Computed values

With DFT (PBEsol), we obtain for trigonal In2GaP2Sb in P3m1 an energy of formation of -0.1 eV per atom. Calculations on rhombohedral ScYAlInO6 in R3 with DFT (PBE) yield an energy of formation of -2.8 eV per atom. Calculations on monoclinic Ti2SnMoS8 in C2/m with MACE-MPA-0 (machine-learned potential) yield an energy of formation of -0.8 eV per atom. With DFT (PBE), we obtain for tetragonal RuNiPt2 in P4/mmm an energy of formation of 0.1 eV per atom. Calculations on Pt2Bi in P4/nmm with SevenNet-l3i5 (machine-learned potential) (remark: doubtful: it relaxed to a cell whose proportions differ from the given one's by over 8%) yield an energy of formation of -0.1 eV per atom. Calculations on trigonal Sn3Si5 in P3m1 with LAK yield an energy of formation of 0.3 eV per atom. Calculations on monoclinic Ni8GeSi7 in Cm with DFT-LDA (remark: doubtful: it includes the strain energy of another functional's geometry) yield an energy of formation of -0.5 eV per atom. Calculations on TaPtTe4 in P2/m with r²SCAN+D3(BJ) yield an energy of formation of -0.3 eV per atom. With DFT (PBE), we obtain for hexagonal SnGe in P6_3mc an energy of formation of 0.0 eV per atom. With PET-OMAD-S (machine-learned potential), we obtain for NbHf7Si8 in Pmmm an energy of formation of -0.5 eV per atom. With rSCAN, we obtain for orthorhombic GeSiC2 in Pmm2 (remark: doubtful: it includes the strain energy of another functional's geometry) an energy of formation of 0.7 eV per atom. With DFT (PBEsol), we obtain for Ba2LaTaO6 in R-3 (remark: doubtful: it includes the strain energy of another functional's geometry) an energy of formation of -3.2 eV per atom. With DFT (PBE), we obtain for rhombohedral ScIn3B3 in R3m (remark: doubtful: it includes the strain energy of another functional's geometry) an energy of formation of 0.5 eV per atom. With DFT (PBEsol), we obtain for Co3N in P6322 (remark: doubtful) an energy of formation of -0.1 eV per atom. With DFT (PBE), we obtain for monoclinic V3Hf2Ta3C8 in Pm an energy of formation of -0.6 eV per atom. Calculations on orthorhombic Pb2SbNbO6 in Amm2 with DFT (PBE) (remark: doubtful: it includes the strain energy of another functional's geometry) yield an energy of formation of -1.6 eV per atom. Calculations on monoclinic IrCoNi2Si8 in Cm with DFT (PBE) yield an energy of formation of -0.4 eV per atom. With DFT-LDA, we obtain for HfVO4 in P21 (spins ferromagnetic) (remark: doubtful: it includes the strain energy of another functional's geometry) an energy of formation of -3.3 eV per atom. Calculations on monoclinic Pb2Sn4SSe5 in Cm with SCAN yield an energy of formation of -0.5 eV per atom. With DFT (PBEsol), we obtain for cubic CuS in Fm-3m an energy of formation of -0.2 eV per atom. Measurements on CuS (covellite, P63/mmc) find a formation enthalpy of -53.1 kJ/mol (298.15 K). Calculations on LaAlO3 in P3m1 with MACE-MPA-0+D3(BJ) (machine-learned potential) yield an energy of formation of -3.0 eV per atom. Experimentally, LaAlO3 (perovskite, R-3c) has a formation enthalpy of -1801.6 kJ/mol (298 K). Calculations on hexagonal NbSbI in P-6m2 with rSCAN (remark: doubtful: it includes the strain energy of another functional's geometry) yield an energy of formation of -0.1 eV per atom. Calculations on orthorhombic CoPt2Si6 in Immm with DFT (PBE) (remark: doubtful: it includes the strain energy of another functional's geometry) yield an energy of formation of -0.5 eV per atom. Calculations on rhombohedral NaPt4Sb2 in R-3m with DFT (r2SCAN) yield an energy of formation of -0.3 eV per atom. Calculations on In3SbSeTe5 in Cm with DFT-LDA (remark: doubtful: it includes the strain energy of another functional's geometry) yield an energy of formation of -0.2 eV per atom. With PBE+U, we obtain for orthorhombic Dy6Eu4Si17 in Imm2 an energy of formation of -0.5 eV per atom. With DFT (r2SCAN), we obtain for tetragonal Ti2MnIr in P4/mmm (remark: doubtful: it includes the strain energy of another functional's geometry) an energy of formation of -0.7 eV per atom. Calculations on trigonal PbHgTe2 in P3m1 with DFT (r2SCAN) (remark: doubtful: it includes the strain energy of another functional's geometry) yield an energy of formation of -0.2 eV per atom. With DFT (PBEsol), we obtain for hexagonal InBN2 in P-6m2 (remark: doubtful: it includes the strain energy of another functional's geometry) an energy of formation of 1.1 eV per atom. Calculations on MgSnZnO3 in P3m1 with DFT-LDA (remark: doubtful: it includes the strain energy of another functional's geometry) yield an energy of formation of -1.9 eV per atom. With MACE-MPA-0 (machine-learned potential), we obtain for cubic Ga4C in P-43m an energy of formation of 0.4 eV per atom. Calculations on orthorhombic Pb3ZnTe4 in Cmmm with WC (remark: doubtful: it includes the strain energy of another functional's geometry) yield an energy of formation of -0.3 eV per atom.